First-principles data

According to ωB97M-V//r2SCAN+rVV10, dicarbonyl(methylcyclopentadienyl)(nitrosyl)molybdenum adsorbed on a full inhibitor layer of acetic acid (bound by AcOH + OH* → C2H3O2* + H2O; 3.4 per nm²) on amorphous SiO2 surface with an OH density of 4.1 nm⁻² (1.45 nm² surface unit cell) (remark: not checked against measurements; one patch of a glass that a learned potential made; the slab has a lower form) has a molecular ΔE_ads (negative for binding) of -0.80 eV.

According to HSE06-D3(BJ)//r2SCAN+rVV10, (cyclopentadienyl)tris(dimethylamido)hafnium adsorbed on a full inhibitor layer of trimethoxy(phenyl)silane (bound by SiPh(OMe)3 + H* → SiC8H11O2* + CH4O; 2.5 per nm²) on amorphous HfO2 surface with an OH density of 6.7 nm⁻² (1.19 nm² surface unit cell) (remark: not checked against measurements; one patch of a glass that a learned potential made) has a molecular ΔE_ads (negative for binding) of -0.84 eV.

At the r2SCAN+rVV10 level, H2O adsorbed on a full inhibitor layer of butanoic acid (bound by nPrCOOH → C4H7O* + O* + ½ H2; 4.0 per nm²) on W (110), bare (1.48 nm² surface unit cell) (remark: this method missed its lab check on layers' densities and losses) shows a molecular ΔE_ads (negative for binding) of -0.54 eV.

At the r2SCAN+rVV10 level, bis(acetylacetonato)dicarbonylruthenium adsorbed on a full inhibitor layer of bis(dimethylamino)dimethylsilane (bound by SiMe2(NMe2)2 → SiC4H12N* + C2H6N*; 1.1 per nm²) on pristine TiN(100) (1.78 nm² surface unit cell) (remark: not checked against measurements) shows a molecular ΔE_ads (negative for binding) of -1.05 eV.